VCdCuO4 (space group Cmcm); r²SCANh; energy of formation -1.8 eV per atom
ScTeSe4 (space group C2/m); optB86b-vdW; energy of formation -0.6 eV per atom
CaMg14FeSi8O32 (space group P-1); r²SCAN+U; energy of formation -3.1 eV per atom
PbTe3 (space group P4/mmm); HSE06+D3; energy of formation -0.1 eV per atom
Sc3PbC (space group Pm-3m); DFT (r2SCAN); energy of formation -0.8 eV per atom
Cu6La2Sr (space group P6/mmm); DFT (r2SCAN); energy of formation -0.1 eV per atom
CdGaSbTe (space group R3m); r²SCANh; energy of formation -0.4 eV per atom
InHgPTe (space group R3m); r²SCAN+rVV10; energy of formation -0.2 eV per atom